Cs5AgBr4 in I4/mmm was studied in r2SCAN+rVV10, where its avg. Bader vol. (Cs) equals 41.8 Å³, its avg. Bader vol. (Ag) equals 53.3 Å³ and its avg. Bader vol. (Br) equals 49.2 Å³. C6H18Mn2O16 in P-1 was studied in r2SCAN+U+rVV10, where its avg. Bader vol. (Mn) equals 10.2 Å³, its avg. Bader vol. (H) equals 2.0 Å³, its avg. Bader vol. (C) equals 5.3 Å³ and its avg. Bader vol. (O) equals 16.7 Å³. Within r²SCAN, MoO6SeSr in P-1 is found to have an avg. Bader vol. (Sr) of 16.6 Å³, an avg. Bader vol. (Mo) of 9.1 Å³, an avg. Bader vol. (Se) of 15.0 Å³ and an avg. Bader vol. (O) of 14.8 Å³. Sr5In5Si in P-6m2 was studied in r²SCAN, where its avg. Bader vol. (Sr) equals 23.6 Å³, its avg. Bader vol. (In) equals 34.3 Å³ and its avg. Bader vol. (Si) equals 61.4 Å³. Sm5Ga3 in I4/mcm was studied in r²SCAN, where its avg. Bader vol. (Sm) equals 24.2 Å³ and its avg. Bader vol. (Ga) equals 32.1 Å³. BiSb3Se6 in P2_1/m was studied in r2SCAN+rVV10, where its avg. Bader vol. (Bi) equals 24.2 Å³, its avg. Bader vol. (Sb) equals 23.8 Å³ and its avg. Bader vol. (Se) equals 31.4 Å³. La2Ni4PdGe3 in P-4m2 was studied in r²SCAN, where its avg. Bader vol. (La) equals 20.4 Å³, its avg. Bader vol. (Ni) equals 14.4 Å³, its avg. Bader vol. (Pd) equals 18.6 Å³ and its avg. Bader vol. (Ge) equals 18.1 Å³. Within r²SCAN, Mn23Tb6 in Fm-3m is found to have an avg. Bader vol. (Tb) of 20.3 Å³ and an avg. Bader vol. (Mn) of 17.2 Å³. FN3O2S in Cc was studied in r2SCAN+rVV10, where its avg. Bader vol. (N) equals 13.7 Å³, its avg. Bader vol. (S) equals 4.1 Å³, its avg. Bader vol. (O) equals 17.0 Å³ and its avg. Bader vol. (F) equals 15.6 Å³. Within r²SCAN, Rb3TlBe2F8 in P-3m1 is found to have an avg. Bader vol. (Rb) of 26.7 Å³, an avg. Bader vol. (Tl) of 28.8 Å³, an avg. Bader vol. (Be) of 1.3 Å³ and an avg. Bader vol. (F) of 16.9 Å³. Within r²SCAN, Ba2MgSn3 in Cm is found to have an avg. Bader vol. (Ba) of 31.6 Å³, an avg. Bader vol. (Mg) of 11.6 Å³ and an avg. Bader vol. (Sn) of 45.9 Å³. CaHfSb3Zn in P2_1/m was studied in r2SCAN+rVV10, where its avg. Bader vol. (Ca) equals 14.9 Å³, its avg. Bader vol. (Hf) equals 15.9 Å³, its avg. Bader vol. (Zn) equals 16.6 Å³ and its avg. Bader vol. (Sb) equals 36.5 Å³.